First-principles data

[r²SCAN ΔSCF on r²SCAN+rVV10 geometries] amorphous InGaZnO4 with 6.9 OH groups/nm², surface Ga atom (bonded to 3 O, and to O of the adsorbate; 1.5 Å below the adsorbate-free surface's top heavy atom) beside the adsorbed product of the step O-Ta(NtBu)(NEt2)2* + H2O → O-Ta(NtBu)(NEt2)(OH)* + HNEt2 (earlier: Ta(NtBu)(NEt2)3 binds at O-H and loses NEt2 as HNEt2), coverage 0.86 per nm² (remark: its lab check passed, but had no case like this; one small patch, and a learned potential made the glass; the surface is metastable, as it has a lower form; its calibration, in a metal, may not carry over; the product may have lower forms): binding energy E_b of the gallium 2p3/2 level with respect to the vacuum level of the surface without adsorbates (calibrated to one measured line) = 1122.26 eV
[PBEsol ΔSCF on r²SCAN+rVV10 geometries] bare β-Ga2O3(010), surface Ga atom (bonded to 4 O; level with the adsorbate-free surface's top heavy atom; one of 2 alike) beside intact adsorbed acetic acid, coverage 0.73 per nm² (remark: its lab check passed, but had no case like this; the surface is metastable, as it has a lower form; its calibration, in a metal, may not carry over; at best metastable, as a reacted form is lower; a bond of the surface opens): binding energy E_b of the gallium 2p3/2 level with respect to the vacuum level of the surface without adsorbates (calibrated to one measured line) = 1122.95 eV
[r²SCAN ΔSCF on r²SCAN+rVV10 geometries] (0001) surface of β-Si3N4 with OH and NH coverages of 6.0 and 6.0 nm⁻², Ga atom (bonded to 3 C, and to O of the surface) of intact adsorbed GaMe3, coverage 0.67 per nm² (remark: its lab check passed, but had no case like this; the surface is metastable, as it has a lower form; its calibration, in a metal, may not carry over): binding energy E_b of the gallium 2p3/2 level with respect to the vacuum level of the surface without adsorbates (calibrated to one measured line) = 1121.99 eV
[r²SCAN ΔSCF on r²SCAN+rVV10 geometries] α-cristobalite SiO2(101) slab with single (Q3) silanols at a coverage of 4.9 nm⁻², Ga atom (in C12H31GaN3; bonded to 3 N, and to O of the surface) of reacted Ga(NEt2)3 (turned into C12H31GaN3 (with H from the slab, on O)), coverage 0.61 per nm² (remark: its lab check passed, but had no case like this; its calibration, in a metal, may not carry over; other products may be lower): binding energy E_b of the gallium 2p3/2 level with respect to the vacuum level of the surface without adsorbates (calibrated to one measured line) = 1122.92 eV
[r²SCAN ΔSCF on r²SCAN+rVV10 geometries] pristine GaN (10-10) facet, surface Ga atom (bonded to 4 N, and to Al of the adsorbate; 1.1 Å below the adsorbate-free surface's top heavy atom) beside reacted AlMe2Cl (split into CH3AlCl (on Ga and N) and CH3 (on Ga)), coverage 1.01 per nm² (remark: its lab check passed, but had no case like this; its calibration, in a metal, may not carry over; other products may be lower): binding energy E_b of the gallium 2p3/2 level with respect to the vacuum level of the surface without adsorbates (calibrated to one measured line) = 1121.81 eV